Simulation summary

According to PBE+D3(BJ), monoclinic ordered Hf0.75Zr0.25S2 (C2/m, monoclinic) (-0.8% uniaxial strain along [001]) has a calculated band gap of 0.76 eV. According to MEAM (force field), MgLi2 (Fd-3m) (+2% biaxial strain in the (001) plane, other dimensions held) has a lowest Γ-point phonon frequency excluding acoustic modes (imaginary reported as negative) of -112.5 1/cm.